Simulation summary

| crystal | symmetry | case | functional | remark | result |
|---|---|---|---|---|---|
| diamond cubic Si | Fd-3m | Au on Si's site next to interstitial O, net spin 1 μB at charge 0 and 0 μB at charge -1 | HISS | this method missed its lab check | E(-/0) - E_VBM 0.87 eV; E_CBM - E(-/0) 0.55 eV |
| rhombohedral BaTiO3 | R3m | Ir on Ba's site | r2SCAN with HSE06 band edges | spin-orbit coupling matters here, and is left out; less sure for a partly filled d or f shell; the host's gap is unsure | E(4+/5+) - E_VBM 0.93 eV; E_CBM - E(4+/5+) 3.02 eV; E(3+/4+) - E_VBM 1.22 eV; E_CBM - E(3+/4+) 2.74 eV; E(+/3+) - E_VBM 1.30 eV; E_CBM - E(+/3+) 2.66 eV |